PBEsol run on Zn+Si co-substituted Al₀.₆₇Sc₀.₃₃N in the zinc blende structure (cation site fractions: Zn 2.08%, Si 2.08%), 0 GPa, Al₃₀Sc₁₆SiZnN₄₈ quasirandom supercell, single configuration (remark: the same calculation in HSE06 missed its lab check) finished: calculated E_gap (counting any defect levels) = 2.37 eV